Computed values

Crystal  Functional  Remark  Shortest adatom–Ru bond length at the global-minimum site [angstrom]  z_ad − z_top(clean) at the lowest-energy site [angstrom]  Bader partial charge at the energetically preferred site [e]  Absolute value of the Hirshfeld-projected spin moment on the adatom, most stable site [μ_B]
a single Y adatom on Ru(0001), with a full layer of H in fcc hollows  r2SCAN+rVV10  the adatom is metastable, as it's lower once it enters or rearranges the surface  2.67  1.15  1.52  0.00